DFT results

With LDA, we obtain for Ni$_{2}$AlSi (No. 225) (at the lattice parameters of Ru$_{2}$AlSi) a net magnetization of 0.00 μ_B/atom.
With SCAN+rVV10, we obtain for MnCr$_{2}$Se$_{4}$ (No. 2) (biaxially strained by -3% in the (001) plane, cell otherwise fixed) a net magnetization of 0.00 μ_B/atom.
With HSE06, we obtain for Fe3GaSb2 (P6/mmm) a net magnetization of 0.00 μ_B/atom.
With HSE03, we obtain for Ca2FeO2F2 (I4/mmm) a net magnetization of 0.57 μ_B/atom.
Calculations on Mg$_{2}$NiO$_{3}$ (No. 71) (uniaxially strained by -1.5% along [100], zero transverse strain) with HSE06 yield a net magnetization of 0.00 μ_B/atom.
Calculations on PbRuTeO$_{6}$ (No. 149) (-2% isotropic strain within the (0001) plane) with SOGGA yield a net magnetization of 0.22 μ_B/atom.
Calculations on Mn2OsSi (Pmmm) with PBEsol (remark: doubtful) yield a net magnetization of 0.50 μ_B/atom.
With r2SCAN+SOC, we obtain for cubic LaFeO3 (Pm-3m) a net magnetization of 0.85 μ_B/atom. Measurements on LaFeO3 (orthorhombic perovskite, Pnma) find a saturation moment per atom of 0.0088 μB (single crystal, in a saturating field, weak ferromagnetic moment of canted antiferromagnet).